Task: estimate the OFR2 result for Pt3Pd2Cu in P-3m1, No. 164.
Answer: volume 14.4 Å³/atom

Q: What does GAM give for Ca3AsBrCl2 in P4/mmm, No. 123?
A: The formation enthalpy is -1.69 eV atom⁻¹.

Task: estimate the TM result for ScZrTi2Sb2 in I4mm, No. 107.
Answer: electronic DOS in a window of about ±0.2 eV centered on the Fermi energy 0.797 states/eV per atom

Task: estimate the Stillinger-Weber (force field) result for Hg3Zn3Se3STe2 in Cm, No. 8.
Answer: GH 23.62 GPa, isotropic Young's modulus in the Voigt–Reuss–Hill (VRH) scheme 62.81 GPa, highest Γ-point phonon frequency of the simulation cell 408.3 1/cm, excess enthalpy over a mechanical mixture of Cm Hg3Zn3Se4Te2 and Cm Hg3Zn3S4Te2 -2.712 meV/atom, VRH Poisson's ratio 0.330 and polycrystalline longitudinal sound velocity 3.682 km/s

Task: estimate the PBEsol result for Li6Br2I3Cl in P1, No. 1.
Answer: ε(0) 5.1

Q: What does r2SCAN give for Ti2NbAlC2 in P3m1, No. 156?
A: The volume is 12.9 Å³/atom.

Task: estimate the HSE06+D3 result for CaAgSeCl in R-3m, No. 166 (+3% biaxial strain in the (0001) plane, other dimensions held).
Answer: calculated band gap 2.58 eV

Task: estimate the PBEsol result for Al2Sc3N5 in C2/m.
Answer: CBM effective mass 0.30 m0